Calculated properties

crystal  method  remark  n at 1550 nm
amorphous gallium-germanium-selenium (20 at.% Ga, 44 at.% Ge and 36 at.% Se)  r2SCAN with HSE06's shift  a learned potential made the glass  4.036
amorphous arsenic-phosphorus-selenium (7 at.% As, 13 at.% P and 80 at.% Se)  r2SCAN with HSE06's shift  a learned potential made the glass  2.672
amorphous tin-germanium-antimony-selenium (13 at.% Sn, 18 at.% Ge, 6 at.% Sb and 63 at.% Se)  r2SCAN with HSE06's shift  a learned potential made the glass  2.844
amorphous arsenic-antimony-tellurium (22 at.% As, 44 at.% Sb and 34 at.% Te)  r2SCAN with HSE06's shift  a learned potential made the glass  5.525